DFT results

compound & space group & method & result \\
\hline
PbSnAs2 & R3m, #160 & PBE & average volume per atom 35.9 Å3/atom \\
HgHF & F-43m, #216 & r²SCAN & harmonic mean of the directional hole effective masses 0.865 m_0 \\